DFT results

With r²SCAN+rVV10, we obtain for the etch step *NbO + *F → NbOF(g) (the Nb is an adatom, and takes F from the terrace) on Nb(110) with 0.8 F per nm² on its terrace (1.23 nm² cell) a transition-state Bader charge of the reacting Nb atom of 0.42 e and a transition-state Bader charge of the reacting F atom of -0.81 e.